Calculations on SrCaSeTe (space group R3m) with PBEsol+D3(BJ) (remark: doubtful: it includes the strain energy of another functional's geometry) yield an energy of formation of -1.9 eV/atom. Calculations on ZnPb₄S₄Se (space group #160) with r²SCAN yield an energy of formation of -0.6 eV/atom. Calculations on La₄S₂TeSeH₄ (space group #12) with SCAN (remark: doubtful: it includes the strain energy of another functional's geometry) yield an energy of formation of -1.7 eV/atom. With HSE06, we obtain for Ga₃IrCa (space group #107) (remark: doubtful: it includes the strain energy of another functional's geometry) an energy of formation of -0.5 eV/atom. With PET-OMat-S (machine-learned potential), we obtain for Mg₂SeTe (space group #122) an energy of formation of -1.1 eV/atom. Calculations on Au2GeSe2Te (space group Imm2) with PBEsol yield an energy of formation of 0.0 eV/atom. With r2SCAN+SOC, we obtain for Ta4NbMoC3 (space group P3m1) an energy of formation of -0.6 eV/atom. Calculations on AuLa₂Ge (space group #225) with SevenNet-l3i5 (machine-learned potential) yield an energy of formation of -0.8 eV/atom. With optB88-vdW, we obtain for Pb2TeI2 (space group R-3m) an energy of formation of -0.8 eV/atom. With r2SCAN+D3(BJ)-ATM+SOC, we obtain for Ta2Nb2AsSb3 (space group Pmm2) (remark: doubtful: it includes the strain energy of another functional's geometry) an energy of formation of -0.3 eV/atom. With HSE06, we obtain for Ge₂BiAsSe₅ (space group #8) an energy of formation of -0.2 eV/atom. Calculations on Ag₂CaSiSe₂S₂ (space group #5) with MACE-MPA-0 (machine-learned potential) yield an energy of formation of -0.7 eV/atom. With HSE06, we obtain for InTl₃K₂I₆ (space group #5) an energy of formation of -1.1 eV/atom. With AM05, we obtain for NiZnNbTa (space group #99) an energy of formation of -0.1 eV/atom. With OFR2, we obtain for CuNiTi₄ (space group #123) (remark: doubtful: it includes the strain energy of another functional's geometry) an energy of formation of -0.2 eV/atom. Calculations on ZnPd₂Ba (space group #166) with r2SCAN+rVV10 yield an energy of formation of -0.6 eV/atom. With MS1, we obtain for Al₃GaN₂As₂ (space group #156) an energy of formation of -0.4 eV/atom. Calculations on LaAuS2 (space group Pnnm) with HSE06 yield an energy of formation of -1.6 eV/atom. With PBEsol, we obtain for PbCs₂BrI₃ (space group #71) an energy of formation of -1.4 eV/atom. With optB86b-vdW, we obtain for InZnSrSi₂ (space group #44) (remark: doubtful: it includes the strain energy of another functional's geometry) an energy of formation of -0.2 eV/atom. Calculations on FeCoO₃ (space group #161) with r²SCAN (remark: doubtful) yield an energy of formation of -1.4 eV/atom. With PBEsol, we obtain for Au₆VTa (space group #65) an energy of formation of 0.0 eV/atom. Calculations on Y2In3Al3 (space group Pmmm) with MACE-MPA-0 (machine-learned potential) yield an energy of formation of -0.4 eV/atom. With vdW-DF, we obtain for TaW2Nb (space group F-43m) an energy of formation of -0.1 eV/atom. With r²SCAN, we obtain for Mg₄S₃O₅ (space group #146) an energy of formation of -1.6 eV/atom. With r²SCAN, we obtain for WSnCu₆Se₄S₄ (space group #44) an energy of formation of -0.4 eV/atom. Calculations on Sr3Hf2TiPt6 (space group Cmmm) with rev-vdW-DF2 (remark: doubtful: it includes the strain energy of another functional's geometry) yield an energy of formation of -0.9 eV/atom. With HSE06, we obtain for MoTiY₂O₈ (space group #82) an energy of formation of -3.1 eV/atom. Calculations on InSiS3 (space group C2/m) with r2SCAN+D3(BJ) yield an energy of formation of -0.7 eV/atom. Calculations on Sc₂MgSe₄ (space group #121) with MACE-MPA-0+D3(BJ) (machine-learned potential) yield an energy of formation of -1.4 eV/atom. Calculations on Ba2SeH2 (space group I4/mmm) with HSE06 yield an energy of formation of -1.2 eV/atom. Calculations on SrSnS3 (space group C2/m) with vdW-DF-cx yield an energy of formation of -1.3 eV/atom.